{"compound": "Ba₂Zn₂SiSn", "space_group": "P6̄m2", "method": "HSE", "bulk modulus [GPa]": 42}
{"compound": "MnZn₂CoSe₄", "space_group": "P4̄2m", "method": "MACE-MPA-0 (machine-learned potential)", "remark": "doubtful: it relaxed to a cell whose proportions differ from the given one's by over 8%", "bulk modulus [GPa]": 24}
{"compound": "CoPt₃Si₈", "space_group": "Pm3̄m", "method": "GGA-PBEsol", "bulk modulus [GPa]": 175}
{"compound": "ZrHf₂Mo", "space_group": "P4/mmm", "method": "GGA-PBEsol", "bulk modulus [GPa]": 122}
{"compound": "Mg₂Zn₃Se₃S₂", "space_group": "Cm", "method": "MACE-MPA-0+D3(BJ) (machine-learned potential)", "bulk modulus [GPa]": 62}
{"compound": "Mg₄SSeTe₂", "space_group": "Cm", "method": "GGA-PBEsol", "bulk modulus [GPa]": 42}
{"compound": "Ag₂PdPt₅", "space_group": "Amm2", "method": "EAM (force field)", "bulk modulus [GPa]": 232}
{"compound": "Ga₄AlSb₃As₂", "space_group": "Imm2", "method": "MACE-MPA-0 (machine-learned potential)", "bulk modulus [GPa]": 52}